Computed values

| Compound | Symmetry | System | Theory | Electron affinity [eV] |
|---|---|---|---|---|
| FeTiTaO₆ (110) | P4₂nm, No. 102 | outermost layer 3 O, subsurface Fe₂Ti₂Ta₂O₆, from the bulk band edges | r2SCAN+U | 5.20 |
| Ruddlesden-Popper NaYTiO₄ (211) | Pbcm, No. 57 | outermost layer Na₂O, subsurface 2 O, from the bulk band edges | hybrid DFT (HSE06) | 2.81 |